Calculated properties

LAK on r2SCAN geometries predicts that an O atom (bonded to 1 Ga and 3 Zn at 1.90 to 2.00 Å) in amorphous InGaZnO4 with a low mass density of 5.24 g cm⁻³ (melt-quench model no. 4, without defects) (remark: such values missed their lab check; a learned potential made the glass) has a ¹⁷O quadrupole coupling constant (C_Q) of 1.34 MHz.